Calculated properties

Crystal  Space group  Case  Theory  Remark  Eb ((Ti_Hf–V_Hf)⁵⁻ from Ti_Hf⁻ + V_Hf⁴⁻, > 0 is attractive) [eV]
HfO2  Pca21  Ti on Hf's site next to a vacancy of Hf  PBE0  Ti_Hf–v_Hf(-5) may not be converged; Ti_Hf–v_Hf can rearrange into a lower defect; v_Hf(-4) may not be converged; v_Hf can rearrange into a lower defect  -0.40